Al<sub>2</sub>In<sub>3</sub>As<sub>4</sub>Sb (#160) / HSE06 / elastic stiffness c44: 27.62 GPa / ν (Hill average): 0.274 / Vickers hardness (empirical model): 4.786 GPa / aggregate compressional wave velocity V<sub>P</sub>: 4.524 km s⁻¹ / transverse acoustic velocity v<sub>T</sub> in polycrystalline form: 2.525 km s⁻¹ / Debye temperature from elastic constants: 277.7 K
Au<sub>2</sub>BaP<sub>4</sub> (#70), (010)-plane biaxial strain: -1% / N12 / E<sub>strained</sub> − E<sub>unstrained</sub>: 0.829 meV/atom / ⟨σ<sub>∥</sub>⟩ (tension positive): -0.519 GPa
CsRbAu2Br2F4 (Cm) / PBEsol (remark: doubtful) / average high-frequency dielectric constant: 2.826 / directionally averaged long-wavelength refractive index: 1.681
Pb<sub>5</sub>Si<sub>2</sub>C (#156) / HISS / average volume per atom: 27.2 Å³/atom